formula	symmetry	functional	ΔE<sub>f</sub> [eV atom⁻¹]	measured
rock-salt ThN	Fm-3m	DFT-PBE	-1.54	formation enthalpy -391.2 kJ/mol (298 K)